First-principles data

rev-vdW-DF2 gives CHC* on Ir(111) (1.03 nm² cell) (remark: the surface itself rearranges) a work function (4.8 per nm²) of 4.45 eV, a mean Bader charge per adsorbate (4.8 per nm²) of -0.47 e, a work function (5.8 per nm²) of 4.25 eV, a mean Bader charge per adsorbate (5.8 per nm²) of -0.47 e, a work function (6.8 per nm²) of 4.31 eV and a mean Bader charge per adsorbate (6.8 per nm²) of -0.43 e.
r2SCAN meta-GGA gives a free-standing 1.1 nm thick (100) film of Mo [Im-3m] (7 atomic layers) (remark: this method missed its lab check on elements' work functions; magnetic here, unlike the bulk, perhaps spuriously) a work function of 3.78 eV.
rev-vdW-DF2 predicts that the OH* adlayer on hexagonal MoSi$_{2}$(10-11) (Si termination) (1.07 nm² cell) has a work function (0.9 per nm²) of 4.83 eV, a mean Bader charge per adsorbate (0.9 per nm²) of -0.80 e, a work function (9.4 per nm²) of 4.46 eV and a mean Bader charge per adsorbate (9.4 per nm²) of -0.79 e.
rev-vdW-DF2 gives an adlayer of NiCp on Ni-terminated δ-Ni2Si(100) (axes b < a < c) (1.57 nm² cell) a work function (3.2 per nm²) of 3.88 eV, a mean Bader charge per adsorbate (3.2 per nm²) of -0.27 e, a work function (3.8 per nm²) of 4.32 eV, a mean Bader charge per adsorbate (3.8 per nm²) of -0.28 e, a work function (4.5 per nm²) of 4.33 eV and a mean Bader charge per adsorbate (4.5 per nm²) of -0.23 e.
rev-vdW-DF2//r2SCAN+rVV10 gives initially bare Al(111), after adsorbing 10.9 I per nm² (0.83 nm² cell) (remark: a rebuilt layer, which a real surface needn't reach; r2SCAN+rVV10 missed its lab check on level shifts) a work function of 5.47 eV and a change in work function from the unmodified surface of 1.23 eV.
rev-vdW-DF2 gives an adlayer of CH3 on Si-terminated tetragonal WSi2(112) (1.24 nm² cell) (remark: the surface itself rearranges; may be far too high, as forms that rebuild the surface were set aside) a work function (10.5 per nm²) of 3.83 eV and a mean Bader charge per adsorbate (10.5 per nm²) of -0.67 e.
RPBE on rescaled r2SCAN geometries predicts that a free-standing 1.32 nm diameter [110] nanowire of CoSi$_{2}$ [#225] (41 atoms per repeat, as Co14Si27) (remark: this method missed its lab check on elements' work functions) has a work function of 4.50 eV.
r2SCAN+rVV10 predicts that one Pd atom on free-standing graphene with a divacancy whose 4 rim atoms are replaced by N (where it lands, in a periodic sheet of 70 atoms) has a work function (on the atom's side) of 4.20 eV.